Computed values

bare (0001) surface of α-Al2O3, O atom (bonded to C, and to Al of the surface) of intact adsorbed acetone, surface coverage 0.73 nm⁻² by PBEsol ΔSCF on r2SCAN+rVV10 geometries (remark: less sure, as electrons probably drifted into a level that the hole pulls down) → O 1s core-level binding energy (CLBE, from the surface's pre-adsorption vacuum level, aligned to one measured peak) 538.90 eV, O 1s BE shift from the substrate signal 3.43 eV